First-principles data

Ti5NbIr6 [Immm, No. 71] by HISS -> calculated energy gap 0.00 eV
In2AlF6 [C2/m] by DFT (r2SCAN) -> calculated energy gap 0.00 eV